{"formula": "AgScS2", "sg": "P-3m1", "case": "(10-11) surface, ending in half a plane of Ag over S", "xc": "r2SCAN", "γ_surf [J m-2]": 0.5}
{"formula": "Ba3MgIr2O9 (11-20)", "sg": "P6_3/mmc, no. 194", "case": "3 O termination above Ba3MgIr2O3", "xc": "r2SCAN", "γ_surf [J m-2]": 0.9}
{"formula": "HfS2", "sg": "P21/m", "case": "(001) surface, ending in S over Hf", "xc": "r2SCAN", "γ_surf [J m-2]": 0.3}
{"formula": "Pt5InP (101)", "sg": "P4/mmm, no. 123", "case": "half a plane of Pt termination above Pt and Pt", "xc": "r2SCAN", "γ_surf [J m-2]": 1.7}
{"formula": "Ca5P3H (10-11)", "sg": "P6_3/mcm, no. 193", "case": "half a plane of Ca2H termination above P", "xc": "r2SCAN", "γ_surf [J m-2]": 0.8}
{"formula": "MgCd4O5 (110)", "sg": "I-4, no. 82", "case": "half a plane of O termination above Cd and O", "xc": "r2SCAN", "γ_surf [J m-2]": 1.2}
{"formula": "Mg4Ag3 (103)", "sg": "I4/mmm, no. 139", "case": "Ag termination above Mg, Mg, Ag and Mg", "xc": "r2SCAN", "γ_surf [J m-2]": 1.1}
{"formula": "strontium titanate (110)", "sg": "P4mm, no. 99", "case": "half a plane of O termination above SrTiO", "xc": "r2SCAN", "γ_surf [J m-2]": 1.2}